Calculated properties

We ran r²SCAN on TiNb4VN6 in Pmm2 (at 12 GPa) and found that its longest V bond length in the first coordination shell is 2.155 Å and its ΔV/V is -3.477 %. When Ba2PbSnO6 in P4/mmm, No. 123 (uniaxial strain ε = -1% along [110]) is calculated with GGA-PBEsol, the average volume per atom is 14.8 Å³ per atom. When Mn2HgSn in Pmmm, No. 47 ((100) in-plane biaxial strain of +1.5%) is calculated with GGA-PBE, the lattice constant a is 3.067 Å, the cell length b is 3.832 Å, the unit-cell parameter c is 6.220 Å, the density ρ is 9.751 g/cm^3, the average distance from each atom to its closest neighbor is 2.897 Å and the minimum first-shell coordination distance d_min of Sn is 2.888 Å. We ran PBE+D3(BJ) on ordered Cd0.5Hg0.5Br2 in P-4m2, No. 115 and found that its average ε∞ is 4.294. We ran DFT-LDA on ordered GeS0.25Se0.75 in P4/mmm, No. 123 and found that its E_f is -0.27 eV/atom. We ran PET-MAD-S 1.6 (machine-learned potential) on ordered Sn0.25Si0.25Ge0.5 in Pmm2, No. 25 (1 GPa) and found that its lowest Γ-point phonon frequency excluding acoustic modes (imaginary reported as negative) is 74.45 1/cm. We ran DFT-LDA on Mo2Se3Te in P3m1 (P3m1 order with 24% unlike pairs) (remark: doubtful: it includes the strain energy of another functional's geometry) and found that its relative energy vs. the P3m1 ordering with 6% heteroatomic pairs is -0.004 meV atom⁻¹. We ran DFT-LDA on CuSnO3 in R-3 and found that its E_f is -1.40 eV/atom. When ordered AlAs0.25Sb0.75 in P-43m, No. 215 is calculated with PBE+D3(BJ), the mh* (harmonic average over directions) is 0.183 mₑ, the Hill-averaged shear modulus GH is 30.72 GPa, the VRH Young's modulus is 78.35 GPa, the single-crystal elastic constant C11 is 86.30 GPa and the single-crystal elastic constant C12 is 44.04 GPa. We ran HSE06@PBE on KNO3 in R3m (+3% uniaxial strain along [1-100], other dimensions held) and found that its theoretical direct band gap is 5.093 eV. We ran SevenNet-0 (machine-learned potential) on TaWCo6 in P4/mmm, No. 123 ((001) in-plane biaxial strain of -1.2%) and found that its average volume per atom is 11.8 Å³ per atom. When Zn5Ge3O8 in Cm (on the lattice of Sn5Ge3O8) is calculated with r²SCAN, the N(E) within ~0.4 eV of EF is 0.147 states/eV per atom.